DFT results

loss of neutral OH from gas-phase Ag(OH)⁻ to give Ag⁻ | ωB97M-V//ωB97X-D3(BJ) (remark: not checked against measurements) | 0 K dissociation energy 2.38 eV
4H-SiC (space group P63mc), vacancy of C next to a vacancy of C, 4H polytype, charge +1, spin 1/2, on the hexagonal site of C and the quasi-cubic site of C, about Cs symmetry, nucleus: C with 4 Si at 1.87 to 1.90 Å, 1.88 Å from the atom with the most spin, mean of 2 alike | r2SCAN on HSE06 geometries (remark: in a test radical the isotropic part was over 25% off the all-electron value) | ¹³C Fermi contact term a 7.41 MHz | axial component b of the carbon-13 hyperfine tensor (A∥ = a + 2b) 1.91 MHz